formula  functional  remark  metal gate effective work function [eV]
crystalline MoTc/a-HfO2 interface, with 7 O/nm² at the interface  DFT (r2SCAN)  a learned potential made the glass; this method failed its lab check  4.719
largely disordered LaW on amorphous Al2O3 with 2 O/nm² between them  DFT (r2SCAN)  a learned potential made the glass; this method failed its lab check  3.065
crystalline MoAlC2/a-HfSiO4 interface, with 4.5 O/nm² at the interface  DFT (r2SCAN)  a learned potential made the glass; this method failed its lab check  4.292
crystalline Ag on amorphous Al2O3 with 2 O/nm² between them  DFT (r2SCAN)  a learned potential made the glass; this method failed its lab check  5.277
crystalline HfW/a-HfO2 interface, with 2 O/nm² at the interface  DFT (r2SCAN)  a learned potential made the glass; this method failed its lab check  3.611
crystalline ScWN2/a-ZrO2 interface, with 4.5 O/nm² at the interface  DFT (r2SCAN)  a learned potential made the glass; this method failed its lab check  4.510
Ir3Ta/a-HfSiO4 interface  DFT (r2SCAN)  a learned potential made the glass; this method failed a lab check: effective work function on HfO₂  4.753
Fe3Ni on amorphous HfO2  DFT (r2SCAN)  a learned potential made the glass; this method failed a lab check: effective work function on HfO₂  4.177
largely disordered Au3Re/a-ZrO2 interface, with 7 O/nm² at the interface  DFT (r2SCAN)  a learned potential made the glass; this method failed its lab check  5.794
Pd3Cu/a-ZrO2 interface  DFT (r2SCAN)  a learned potential made the glass; this method failed a lab check: effective work function on HfO₂  4.811
crystalline Hf3TiN4/a-HfO2 interface  DFT (r2SCAN)  a learned potential made the glass; this method failed its lab check  4.565
crystalline NbVN2/a-HfO2 interface  DFT (r2SCAN)  a learned potential made the glass; this method failed its lab check  3.945